Compound & Space group & System & Functional & Calculated smallest direct gap [eV] & experiment \\
\hline
K$_{2}$TaNbO$_{6}$ & R3m, #160 & (0001) plane strained biaxially by +4.5% & GGA-PBE & 2.689 & - \\
cadmium selenide (CdSe) & P6$_{3}$mc, #186 & lattice fixed to that of CdS & WC & 0.761 & unstrained CdSe (wurtzite, P63mc): band gap 1.75 eV (298 K) \\